Zn2Co5Mn (I4/mmm), (1 0 0) surface, 8.0 Å film
functional: SevenNet-l3i5 (machine-learned potential)
surface energy: 1.2 J/m2